Computed values

* wurtzite SiGe, (10-10)-oriented surface, H-capped slab of thickness 10.2 Å: GGA-PBE (remark: doubtful: it includes the strain energy of another functional's geometry) γ (relative to bulk and molecular H2) 0.218 J/m^2
* diamond-cubic Ge (space group Fd-3m, No. 227), (111)-oriented surface, H-capped slab of thickness 9.8 Å: r2SCAN meta-GGA (remark: doubtful: it includes the strain energy of another functional's geometry) γ (relative to bulk and molecular H2) 0.313 J/m^2